Simulation summary

DFT (r2SCAN) predicts that Mg2Ir3Ge (R-3m) (remark: metallic, and in good metals electrons carry most of the heat) has a P-wave velocity VP of 4.79 km s⁻¹, a shear wave velocity of 2.40 km s⁻¹, a mean acoustic wave velocity of 2.69 km s⁻¹, a ΘD of 318 K and a minimum lattice thermal conductivity of 0.84 W/m·K.
DFT (r2SCAN) predicts that RhNiTiMg (F-43m) (remark: metallic, and in good metals electrons carry most of the heat) has a P-wave velocity VP of 5.20 km s⁻¹, a shear wave velocity of 1.92 km s⁻¹, a mean acoustic wave velocity of 2.18 km s⁻¹, a ΘD of 269 K and a minimum lattice thermal conductivity of 0.87 W/m·K.
DFT (r2SCAN) gives Mg8Ag2Au (C2/m) (remark: metallic, and in good metals electrons carry most of the heat) a P-wave velocity VP of 4.34 km s⁻¹, a shear wave velocity of 2.37 km s⁻¹, a mean acoustic wave velocity of 2.64 km s⁻¹, a ΘD of 290 K and a minimum lattice thermal conductivity of 0.69 W/m·K.